DFT results

Within B3LYP-D4/C-PCM with no outer waters, [Ce(SO3)(H2O)7]+ in aqueous media (capped square antiprismatic, doublet, ligand bound by 2 O; ligand, in any protonation state: sulfite) is found to have a length of the shortest bond between Ce and the ligand's O of 2.461 Å, a longest Ce–O_lig bond length of 2.592 Å, a shortest bond distance between cerium and an aqua ligand of 2.601 Å and a largest Ce–Ow bond distance of 2.661 Å.